Computed values

Task: estimate the r²SCAN+rVV10 result for gold (100) surface, bare before adsorption, with 8.9 × 10¹⁴ H atoms/cm² adsorbed (cell area 1.34 nm²).
Answer: broken backbonds per supercell 0

Q: What does r²SCAN+rVV10 give for the initially bare GaAs(110) surface at HCl coverage of 2.2 nm⁻² (cell area 1.35 nm²)?
A: The broken backbonds per supercell is 0.

Task: estimate the r²SCAN+rVV10 result for Ge(110), with one H on each top Ge atom, after adsorbing 4.4 H per nm² (1.36 nm² cell) (remark: a rebuilt layer, which a real surface needn't reach).
Answer: broken backbonds per supercell 4

Q: What does r²SCAN+rVV10 give for a rearranged form of amorphous Si3N4 with F and NH, after replacing 1.7 N per nm² by 3 F each (1.16 nm² cell) (remark: a rebuilt layer, which a real surface needn't reach; one patch of a glass that a learned potential made)?
A: The broken backbonds per supercell is 3.